Simulation summary

HSE06 on r2SCAN geometries run on In-Ga-O in the amorphous phase (In:Ga at. ratio 1:5), O atom (bonded to 2 In and 1 Ga; to 1 In and 2 Ga without the defect; 2.45 Å from the defect) at interstitial H (charge -1; as H on metal; nearest metals Ga at 1.5 Å, In at 2.5 Å, Ga at 2.8 Å, Ga at 2.9 Å and Ga at 3.2 Å) (remark: such values missed their lab check; a learned potential made the glass; usually not the lowest form at this charge) finished: nuclear quadrupole coupling constant C_Q of ¹⁷O = 5.94 MHz
HSE06 on r2SCAN+rVV10 geometries run on antipolar orthorhombic (Pbca) ZrO2 with Ce on 6.25% of the cation sites, clamped to the polar phase's (001) plane at +3% biaxial strain, in its own lowest orientation, one quasi-random Zr30Ce2O64 cell (remark: not checked against measurements) finished: shift of the highest occupied level from its position in the polar Pca2_1 film, using anion alignment = -0.08 eV, anion-aligned conduction band edge, with the polar Pca21 film's conduction band edge as zero = 0.07 eV
r²SCAN run on PtAl2 [Fm-3m], N trapped at a vacancy of Pt (remark: not checked against measurements; the lowest interstitial has a host atom off its site, which may take a high barrier to reach; in the undisturbed crystal it would dissolve less, bind to vacancies much more strongly and perhaps move faster) finished: log₁₀ cv for 50% N trapping at 100 °C (cv in vacancies per host atom) = -25.4, log₁₀ cv for 50% N trapping at 400 °C (cv in vacancies per host atom) = -14.2, log₁₀ cv for 50% N trapping at 800 °C (cv in vacancies per host atom) = -8.9
LAK on r2SCAN geometries run on amorphous indium gallium zinc oxide with an atomic ratio of In:Ga:Zn = 5:1:6, O atom (neighbours Zn at 1.92 Å (which has 3 O), Zn at 1.94 Å (4 O), Zn at 2.00 Å (4 O), In at 2.10 Å (5 O); 3.43 Å from the defect) at interstitial H (charge -1; as H on metal; nearest metals Zn at 1.6 Å, Zn at 1.9 Å, In at 2.0 Å, Zn at 2.2 Å and In at 3.4 Å) (remark: such values missed their lab check; a learned potential made the glass; usually not the lowest form at this charge) finished: nuclear quadrupole coupling constant C_Q of ¹⁷O = -2.27 MHz, quadrupolar asymmetry parameter ηQ = 0.81
r²SCAN run on Ga-Zn-O in the amorphous phase (Ga:Zn at. ratio 1:2), Zn atom (bonded to 4 O; 3.79 Å from the defect) at interstitial H (charge -1; as H on metal; nearest metals Zn at 1.6 Å, Zn at 1.6 Å, Ga at 3.0 Å, Zn at 3.5 Å and Zn at 3.6 Å) (remark: not checked against measurements; a learned potential made the glass; usually not the lowest form at this charge; includes a lasting rearrangement of the glass; without the cell's charged background, about 0.2 eV higher per unit of positive charge; with the core hole its sign may differ) finished: initial-state contribution to the Zn 1s binding energy shift from the average over Zn atoms in the defect-free film = 0.19 eV, initial-state ΔBE(Zn 1s) vs. the same atom without the defect = 0.09 eV
r²SCAN run on wurtzite GaN, complex of a N vacancy and a Be dopant on a Ga site, charge 0, atom: Be with 3 N at 1.70 Å, part of the defect (remark: the vacancy's electrons may be shared out unevenly) finished: Be Bader charge q (ground state) = 1.70 e
r2SCAN+rVV10//rev-vdW-DF2 run on Al(dmap)I2 adsorbed on Al/Cu-terminated η2-CuAl(001) (axes b < c < a), dmap: 1-dimethylamino-2-propoxide (remark: the same calculation in rev-vdW-DF2 missed its lab check on binding energies; some starts fell apart, so it may be short-lived) finished: free energy of adsorption with harmonic vibrational contributions at 200 °C and 10 Pa = -1.06 eV, free energy of adsorption with harmonic vibrational contributions at 300 °C and 10 Pa = -0.75 eV, free energy of adsorption with harmonic vibrational contributions at 400 °C and 10 Pa = -0.45 eV
GGA-PBEsol run on charge-compensated Tb-doped tetragonal Hf₀.₅Zr₀.₅O₂ (P42/nmc) with Tb on 6.25% of cation sites and vacancies on 1.56% of O sites, stress-free, Hf₁₅Zr₁₅Tb₂O₆₃ SQS supercell, one configuration (remark: not checked against measurements) finished: shortest lattice parameter of the pseudocubic cell = 5.075 Å, intermediate-length cell edge in the pseudocubic setting = 5.087 Å, long-axis lattice parameter of the pseudocubic cell = 5.154 Å
RPBE on r2SCAN geometries run on zirconium silicide (ZrSi₂) [Cmcm, #63], Al dopant on a Si site, most stable of the symmetry-inequivalent sites, chemical-potential limits from the pure elements or the onset of spontaneous vacancies, other compounds neglected (remark: not checked against measurements) finished: Al impurity formation energy in the Zr-rich limit, referenced to bulk Al = -0.90 eV, Al impurity formation energy in the Si-rich limit, referenced to bulk Al = -0.07 eV
PBEsol on HSE06 geometries run on w-AlN, complex of an Y dopant on an Al site and a Li dopant on an Al site, charge -1, spin 1/2, about Cs symmetry, nucleus: Y with 5 N at 2.15 to 2.70 Å, part of the defect, 2.16 Å from the atom with the most spin finished: ∫(ρ↑ − ρ↓) dV over the atom's Voronoi cell = 0.019 electrons
r²SCAN run on Ga-Zn-O in the amorphous phase (Ga:Zn at. ratio 2:1), O atom (bonded to 2 Ga and 1 Zn at 1.82 to 2.11 Å), quenched sample no. 3, free of defects (remark: such values missed their lab check; a learned potential made the glass) finished: nuclear quadrupole coupling constant C_Q of ¹⁷O = 5.64 MHz, quadrupolar asymmetry parameter ηQ = 0.49
HSE run on monoclinic HfO₂, complex of a Sn dopant on a Hf site and a C dopant on an O site, charge +1, spin 1/2, on the O site with 3 Hf at a mean 2.08 Å, about C1 symmetry, nucleus: O with 3 Hf at 2.10 to 2.16 Å, 2.72 Å from the atom with the most spin (remark: this charge is never the stable one) finished: ¹⁷O principal hyperfine coupling constant (smallest in magnitude) = -6.77 MHz, principal component of A(¹⁷O) with the second-largest magnitude = -7.06 MHz, ¹⁷O HFC principal value Aii (greatest in magnitude) = -23.1 MHz, A_iso^core(¹⁷O) = 4.18 MHz
r2SCAN+rVV10 with HSE06 band edges run on Mg3CdTe4 [P-43m], Gd on Cd's site, an ordered alloy (remark: a further charge may be stable; this method missed its lab check) finished: maximum stable charge state = 1 e, lowest stable charge state = 0.00 e
rev-vdW-DF2//r2SCAN+rVV10 run on α-cristobalite SiO₂(101) surface with 4.9 Si-CH₃ groups per nm², etch step (*O)3Si(CH3) + HCl(g) → (*O)2SiCl(CH3) + *OH (HCl breaking the Si-O back bond), simulation box with 1.63 nm² in-plane area (remark: r2SCAN+rVV10 missed its lab check on barriers) finished: forward barrier from the adsorbed state = 1.52 eV, transition-state energy minus the sum of the isolated reactant energies = 1.20 eV, backward barrier = 0.55 eV
rev-vdW-DF2 run on reaction Rh(MeCp)* + O* → Rh* + cyclo[C(CH3)(O)CHCHCHCH]* on Rh(100) (remark: the saddle is only one stage's, and another may be higher; DFT didn't follow the whole path) finished: r(Rh···C) of the scissile bond in the transition structure = 2.10 Å, r(C···O) of the newly forming bond in the transition structure = 2.02 Å, magnitude of the TS imaginary frequency with the slab atoms held fixed = 293 cm^-1, transition-state net Bader charge of the adsorbate = -0.50 e, ZPE difference between transition state and initial state = 0.05 eV
r²SCAN run on In-Ga-O in the amorphous phase (In:Ga at. ratio 1:2), O atom (bonded to 2 In and 2 Ga; 3.22 Å from the defect) at an O vacancy (charge 0; the missing O was bonded to 3 Ga; nearest metals Ga at 1.5 Å, In at 2.2 Å, Ga at 2.8 Å, Ga at 2.9 Å and Ga at 3.4 Å) (remark: not checked against measurements; a learned potential made the glass; with the core hole its sign may differ) finished: initial-state contribution to the O 1s binding energy shift from the average over O atoms in the defect-free film = 0.08 eV, initial-state ΔBE(O 1s) vs. the same atom without the defect = -0.25 eV
TASK run on oxygen interstitial close to the amorphous HfO₂/amorphous InGaZn₄O₇ interface, 1.0 Å inside a-InGaZn₄O₇ from interface 2, coordinated by 2 O (q = +2) or by 2 Hf and 1 Zn (q = -2) (remark: one site in one model; includes a wider rearrangement of the stack; the defect moves or rebonds away from this site; not converged with the cell's size; its depth differs with its charge; the same calculation in HSE06 missed its lab check) finished: effective correlation energy U_eff at charge state -1 = -0.89 eV
HSE06 on r2SCAN geometries run on amorphous indium gallium zinc oxide with an atomic ratio of In:Ga:Zn = 1:1:4, Ga atom (bonded to 4 O; 3.37 Å from the defect) at an O vacancy (charge +2; the missing O was bonded to 1 In, 1 Ga and 2 Zn; nearest metals Zn at 2.1 Å, Zn at 2.3 Å, Ga at 2.3 Å, In at 2.6 Å and Ga at 2.9 Å) (remark: such values missed their lab check; a learned potential made the glass) finished: NQCC C_Q for Ga-71 = 14.8 MHz
r²SCAN run on added O atom at a regular Ge-Ge bond near the GeO₂/Ge(001) interface, distance from interface 1 into the Ge: 1.1 Å (remark: one site in one model; not checked against measurements) finished: Eb(O) at constant q = 0 (vs. free O atom, Eb > 0 means bound) = 5.32 eV, Eb vs. free O atom (EF = EV of Ge, positive if bound) = 5.32 eV, binding energy relative to an isolated O atom with the Fermi level at Ge midgap (positive = bound) = 5.32 eV, energy gained on binding a free oxygen atom when the Fermi level lies at the conduction band minimum of germanium = 5.32 eV
r2SCAN with HSE06 band edges run on lead zirconium oxide (PbZrO₃) [Pbam, #55], vanadium dopant on a Pb site, Wyckoff position 4h, coordinated by 8 O at 2.73 Å on average (remark: less sure for a partly filled d or f shell; the host's gap is unsure; this method missed its lab check) finished: E(+3/+2) - E_VBM = 1.72 eV, E_CBM - E(+3/+2) = 2.14 eV, E(+2/+1) - E_VBM = 2.03 eV, E_CBM - E(+2/+1) = 1.83 eV, E(+1/0) - E_VBM = 2.66 eV, E_CBM - E(+1/0) = 1.20 eV
CCSD(T)//ωB97X-D3(BJ) run on gas-phase dissociation PhCF3 → Ph + CF3, parent molecule: trifluoromethylbenzene (remark: not checked against measurements) finished: bond strength (BDE, 0 K) = 4.76 eV
HSE run on monoclinic ZrO₂ [P2₁/c, #14], complex of a Si dopant on a Zr site and a C dopant on an O site, charge -1, spin 1/2, on the O site with 4 Zr at a mean 2.21 Å, about C1 symmetry, nucleus: Si with 3 O at 1.66 to 1.73 Å and 1 C at 1.86 Å, part of the defect, 1.86 Å from the atom with the most spin (remark: this charge is never the stable one; the isotropic part lacks core polarization) finished: smallest-magnitude principal value of the ²⁹Si hyperfine tensor = 42.2 MHz, ²⁹Si principal hyperfine coupling constant (intermediate in magnitude) = 45.3 MHz, largest-magnitude principal value of the ²⁹Si hyperfine tensor = 47.5 MHz
PBEsol ΔSCF on r2SCAN+rVV10 geometries run on bare Pd(111), O atom (bonded to H and C, and to Pd of the surface) of intact adsorbed iPrOH, coverage 0.95 per nm² (remark: not checked against measurements) finished: core-level O 1s binding-energy shift (relative to O bonded to H and C in gaseous iPrOH, after adding the adsorbate-free surface's work function) = -0.86 eV
HISS run on Al substituting for the C atom at a dangling-bond site (three Si back bonds) near the interface between SiO₂ and the polar faces of 4H-SiC, 0.9 Å from the SiO₂/4H-SiC(0001̄) C-face interface (interface 2), on the 4H-SiC side (remark: one site in one model; its depth differs with its charge; the same calculation in HSE06 missed its lab check) finished: position of the 0/-1 charge transition level relative to the valence-band maximum of 4H-SiC = 3.04 eV